DFT results

At the HSE06 ΔSCF on r²SCAN+rVV10 geometries level, a C atom (bonded to 3 H and C; one of 9 alike) of intact adsorbed Al(tBu)3 on α-cristobalite SiO2(101) surface with 4.9 single silanol groups per nm² (coverage = 0.61/nm2) (remark: its lab check passed, but had no case like this) shows an E_B(C 1s) (adsorbate-free surface E_vac = 0, calibrated to one experimental line) of 289.27 eV. According to PBEsol ΔSCF on r²SCAN+rVV10 geometries, a C atom (bonded to O and Co, and to Ni of the surface; one of 2 alike) of intact adsorbed dicobalt hexacarbonyl tert-butylacetylene on clean (010) face of orthorhombic NiSi (Pnma, shortest axis b) (coverage = 0.44/nm2) (remark: its lab check passed, but had no case like this; the thin slab distorts; the surface is metastable, as it has a lower form; partly dissociated, with a bond stretched by over 18%; a bond of the surface opens) has a BE(C 1s) relative to the Fermi edge with single-line experimental calibration of 285.80 eV. At the PBEsol ΔSCF on r²SCAN+rVV10 geometries level, a C atom (bonded to 3 H and Si; one of 3 alike) of intact adsorbed SiMe3Cl on HfO2(001) (monoclinic, fluorinated, bridging F: 7.6 nm⁻²) (coverage = 0.95/nm2) (remark: its lab check passed, but had no case like this; one of several forms of this termination; the surface is metastable, as it has a lower form; at best metastable, as a reacted form is lower) shows an E_B(C 1s) (adsorbate-free surface E_vac = 0, calibrated to one experimental line) of 289.94 eV. According to HSE06 ΔSCF on r²SCAN+rVV10 geometries, a C atom (in a molecule with no bond to the surface; bonded to 2 F and C; one of 2 alike) of intact adsorbed hexafluorobutadiene on amorphous Al2O3 with 7.2 OH per nm² (coverage 0.90 per nm²) (remark: its lab check passed, but had no case like this; one small patch, and a learned potential made the glass; the surface is metastable, as it has a lower form) has an E_B(C 1s) (adsorbate-free surface E_vac = 0, calibrated to one experimental line) of 295.36 eV. According to r²SCAN ΔSCF on r²SCAN+rVV10 geometries, a C atom (bonded to 3 H and N; one of 4 alike) of intact adsorbed SiMe2(NMe2)2 on surface-hydroxylated anatase TiO2(001) (4.7 OH_t/nm²) (coverage = 0.78/nm2) (remark: its lab check passed, but had no case like this; the real surface's full reconstruction is left out; at best metastable, as a reacted form is lower) has an E_B(C 1s) (adsorbate-free surface E_vac = 0, calibrated to one experimental line) of 290.51 eV. According to HSE06 ΔSCF on r²SCAN+rVV10 geometries, a C atom (in a molecule with no bond to the surface; bonded to 3 F and C; one of 2 alike) of intact adsorbed hexafluoroacetylacetone (enol) on amorphous Si3N4 with 4.3 NH2 and 4.3 NH per nm² (coverage 0.86 per nm²) (remark: its lab check passed, but had no case like this; one small patch, and a learned potential made the glass; the surface is metastable, as it has a lower form; at best metastable, as a reacted form is lower; less sure, as electrons probably drifted into a level that the hole pulls down) has an E_B(C 1s) (adsorbate-free surface E_vac = 0, calibrated to one experimental line) of 297.36 eV. According to PBEsol ΔSCF on r²SCAN+rVV10 geometries, a C atom (bonded to H and 2 C, and to 3 W of the surface) of intact adsorbed (benzene)(1,3-cyclohexadiene)ruthenium on adsorbate-free W(110) (coverage = 0.88/nm2) (remark: its lab check passed, but had no case like this; partly dissociated, with a bond stretched by over 18%) has a BE(C 1s) relative to the Fermi edge with single-line experimental calibration of 284.89 eV. At the HSE06 ΔSCF on r²SCAN+rVV10 geometries level, a C atom (in C2H5Ga; bonded to 2 H, C and Ga) of the adsorbed product of the step O-H* + O-GaEt2* → (O)2GaEt* + C2H6 (earlier: GaEt3 binds at O-H and loses Et as C2H6) on am-InGaZnO4 with a surface OH concentration of 6.9 per nm² (coverage = 0.86/nm2) (remark: its lab check passed, but had no case like this; one small patch, and a learned potential made the glass; the surface is metastable, as it has a lower form; the product may have lower forms) shows an E_B(C 1s) (adsorbate-free surface E_vac = 0, calibrated to one experimental line) of 288.77 eV. According to r²SCAN ΔSCF on r²SCAN+rVV10 geometries, a C atom (bonded to H and 2 C, and to Cu of the surface; one of 2 alike) of intact adsorbed ScCp3 on bare Cu(111) (coverage 1.14 per nm²) (remark: its lab check passed, but had no case like this; partly dissociated, with a bond stretched by over 18%) has a BE(C 1s) relative to the Fermi edge with single-line experimental calibration of 284.23 eV.